First-principles data

Task: estimate the r2SCAN+rVV10 result for AgCeCsS3 [Cmcm, #63].
Answer: calculated band gap Eg 1.01 eV

Task: estimate the DFT-HSE06 result for Ti2MnBa3O9 [P63mc, #186].
Answer: calculated band gap Eg 3.68 eV

Q: What does DFT-r2SCAN give for AlLaBaO4 [P21/m, #11]?
A: The calculated band gap Eg is 4.52 eV.

Q: What does r2SCAN+rVV10 give for C11H11F2NO3 [P21, #4]?
A: The calculated band gap Eg is 4.14 eV.

Task: estimate the DFT-HSE06 result for Fe2Rb8O7 [P21/c, #14].
Answer: calculated band gap Eg 2.90 eV

Task: estimate the DFT-r2SCAN result for Cu3RhSr4 [Pmm2, #25].
Answer: calculated band gap Eg 0.00 eV

Q: What does DFT-HSE06 give for Mg2SrBr6 [P-31m, #162]?
A: The calculated band gap Eg is 5.48 eV.

Q: What does DFT-HSE06 give for Y2LaSb3 [Immm, #71]?
A: The calculated band gap Eg is 0.00 eV.

Task: estimate the DFT-HSE06 result for IrRh3Ba2O12 [R3m, #160].
Answer: calculated band gap Eg 0.34 eV

Q: What does DFT-HSE06 give for C4H6N6O3 [C2/c]?
A: The calculated band gap Eg is 3.45 eV.

Task: estimate the r2SCAN+rVV10 result for YCsSe2 [P63/mmc, #194].
Answer: calculated band gap Eg 2.21 eV

Q: What does DFT-HSE06 give for V4Nb3TaO20 [Pm, #6]?
A: The calculated band gap Eg is 3.33 eV.

Task: estimate the DFT-HSE06 result for Cs2NiVSe4 [C2/c].
Answer: calculated band gap Eg 1.74 eV

Task: estimate the DFT-HSE06 result for AmCs3F7 [Cm, #8].
Answer: calculated band gap Eg 3.53 eV

Task: estimate the DFT-HSE06 result for AlPoBr [P21/c, #14].
Answer: calculated band gap Eg 3.06 eV

Q: What does DFT-HSE06 give for Al2Fe2CaC [P4/mmm, #123]?
A: The calculated band gap Eg is 0.00 eV.

Q: What does DFT-HSE06 give for AlCoFe2C [P4/mmm, #123]?
A: The calculated band gap Eg is 0.00 eV.

Task: estimate the r2SCAN+rVV10 result for C10H11N3O4 [P-1, #2].
Answer: calculated band gap Eg 2.99 eV

Task: estimate the DFT-r2SCAN result for FeCaN3 [Pmma, #51].
Answer: calculated band gap Eg 0.00 eV

Q: What does DFT-r2SCAN give for Mo2Sc [P63/mmc, #194]?
A: The calculated band gap Eg is 0.00 eV.

Q: What does DFT-r2SCAN give for SrAu2Al2 [I4/mmm]?
A: The calculated band gap Eg is 0.00 eV.

Q: What does r2SCAN+U give for Am2CrSbO7 [Imma, #74]?
A: The calculated band gap Eg is 0.22 eV.

Q: What does DFT-HSE06 give for NbZrLaN3 [P21/m, #11]?
A: The calculated band gap Eg is 0.00 eV.

Q: What does DFT-r2SCAN give for IrYCa [C2/m, #12]?
A: The calculated band gap Eg is 0.00 eV.